Simulation summary

compound & symmetry & system & functional & remark & result \\
\hline
Li$_8$NbO$_6$ & P$\bar{1}$, No. 2 & - & r2SCAN & - & net magnetization 0.0 μB per atom \\
MnAl (manganese aluminum) & Pmma, No. 51 & (111) surface plane & r2SCAN & - & vacuum work function 4.4 eV \\
Ba$_2$Ta$_2$O$_7$ & Immm, No. 71 & - & r2SCAN & - & mean atomic volume 15 Å³ per atom \\
CaHfN2 & I41/amd & - & r2SCAN & - & crystal density 7.95 g/cm3; energy above the convex hull of competing phases 114 meV per atom; atomisation energy per atom 6.21 eV atom⁻¹ \\
BiGeSe2I & R3m & (01-18) surface & r2SCAN+D4 & - & specific surface energy 0.3 J m⁻² \\
Nd2W3O12 & C2/c & - & HSE06 & 4f levels left out & calculated band gap 5.3 eV \\
Fe$_2$Pt$_4$Si & P4/mmm, No. 123 & $\mathrm{Vac_{Fe}}$[0] & r2SCAN & - & ΔM$_{tot}$ per vacancy -3.17 Bohr magnetons \\
LiTi$_2$Ta$_2$N$_5$ & R$\bar{3}$m, No. 166 & - & r2SCAN & - & G-modulus 131 GPa; modulus of elasticity in tension 328 GPa \\